DFT results

Cs₂Te₂S [Pnma, orthorhombic] by HSEsol → net magnetization 0.00 Bohr magnetons per atom
Ta₂HfMg₅N₈ [P1̄, triclinic] by HSEsol → net magnetization 0.00 Bohr magnetons per atom
germanium diselenide (GeSe₂) [P3̄m1, trigonal] by r²SCAN+rVV10 → net magnetization 0.00 Bohr magnetons per atom
Ti₄Hg₃BaO₁₂ [Im3̄, cubic] by r²SCAN → net magnetization 0.00 Bohr magnetons per atom
Si₈H₃Br₃ [P6₃, hexagonal] by r²SCAN → net magnetization 0.00 Bohr magnetons per atom
Cu7Ni2Te12 [Pm] by r²SCAN+rVV10 → net magnetization 0.00 Bohr magnetons per atom
barium aluminum niobate (Ba₂AlNbO₆) [Fm3̄m, cubic] by HSE06 → net magnetization 0.00 Bohr magnetons per atom
Pd₄O₂BrCl₃ [Imm2, orthorhombic] by r²SCAN → net magnetization 0.00 Bohr magnetons per atom
InWO4 [C2/m] by HSE06 → net magnetization 0.00 Bohr magnetons per atom
CrLi₂O₃ [Cmc2₁, orthorhombic] by r²SCAN+U → net magnetization 0.33 Bohr magnetons per atom
Al₄Mg₃Ca₃C₄O₄ [R3̄m, rhombohedral] by HSE06 → net magnetization 0.00 Bohr magnetons per atom
ordered Mg₀.₅Zn₀.₅Se [Pmn2₁, orthorhombic] by r²SCAN+rVV10 → net magnetization 0.00 Bohr magnetons per atom
GaIn₄Sc₃CaSr₃O₁₆ [Pm, monoclinic] by r²SCAN → net magnetization 0.00 Bohr magnetons per atom
Nb₃Ti₆CuO₂₀ [C2, monoclinic] by HSE06 → net magnetization 0.00 Bohr magnetons per atom
Ba2PdTiO5 [P4/mmm] by r²SCAN+rVV10 → net magnetization 0.00 Bohr magnetons per atom
In₄P₂Te₂Se [Imm2, orthorhombic] by r²SCAN+rVV10 → net magnetization 0.00 Bohr magnetons per atom